reaction H2* + Cl* → HCl* + H* on Si-terminated NiSi2(111) precovered with 9.5 Cl per nm², A = 1.15 nm²; rev-vdW-DF2 (remark: the barrier may be too high, as the path starts above the reactants' lowest state; the surface itself rearranges; the layer rearranges into a higher form than its reference, and a lower one may exist; DFT didn't follow the whole path); TS bond distance of the cleaving H–H bond 1.08 Å; d(H–Cl) at the transition state for the incipient bond 1.55 Å; magnitude of the imaginary frequency at the transition state in the rigid-slab approximation 567 cm⁻¹; total net Bader charge of the adsorbed species in the TS geometry -0.41 e; ZPE(TS) − ZPE(reactant state) -0.02 eV